Simulation summary

PBEsol predicts that tetragonal O4 Sr2 Ta1 (I4/mmm, no. 139) (P = 2 GPa) has a volume per atom of 14.1 Å3/atom. PBEsol gives rhombohedral F4 H1 Li5 (R3̄m, no. 166) (+3% biaxial (0001) strain at constant perpendicular cell length) an elastic strain energy of 7.022 meV per atom and a mean in-plane stress σ∥ (positive = tensile) of 4.364 GPa. PET-OMat-S (machine-learned potential) gives tetragonal B1 Mg3 N3 (P4/mmm, no. 123) (+2.4% [110] uniaxial strain) a Tr(κL)/3 at 300 K of 10.67 W/(m·K), a lattice thermal conductivity perpendicular to the c axis at 300 K of 12.00 W/(m·K), a κph ∥ c at 300 K of 8.001 W/(m·K) and a κl,avg (300 K, no isotope scattering) of 10.91 W/(m·K). PBEsol predicts that trigonal Al1 In1 O6 W1 (P3̄1c, no. 163) (+1% biaxial strain parallel to (0001)) has a static εr of 24.1. HSE06 predicts that rhombohedral Au1 Ca2 N1 (R3m, no. 160) (remark: doubtful: the result may have an error that comes from the set-up or the analysis) has a computed Eg (direct) of 1.254 eV. SG4 predicts that orthorhombic ordered Mg₀.₂₅Cd₀.₅Zn₀.₂₅O (Amm2, no. 38) has a harmonic mean of the directional hole effective masses of 0.270 m_e. HSE06 predicts that MnFe2Pd3 (P4/mmm) (remark: not the ground state; doubtful: it relaxed to a cell whose proportions differ from the given one's by over 8%) has a volume per atom of 14.9 Å3/atom. r²SCAN gives monoclinic Hf1 Li2 Mg1 Se4 (P2/m, no. 10) a ΔHf of -1.50 eV/atom.